Computed values

At the HSE06 level, a C vacancy near the interface of SiO2 on the polar faces of 4H-SiC (model 3) (5.8 Å into the 4H-SiC from interface 2, the C face, (000-1), of 4H-SiC against SiO2, at a site bonded to 4 Si) (remark: one site in one model; a metastable level; this method missed its lab check) shows a (-1/-2) charge transition level above the VBM of amorphous SiO2 of 5.47 eV and a thermodynamic transition level (-1/-2), energy below the conduction band minimum of amorphous SiO2 of 2.00 eV.